amorphous InGaZnO4 of low density (5.24 g/cm³), Zn atom (bonded to 4 O at 1.88 to 2.17 Å), defect-free, quenched sample 7 by r²SCAN with semicore states (remark: such values missed their lab check; a learned potential made the glass) => quadrupole coupling C_Q of ⁶⁷Zn -24.5 MHz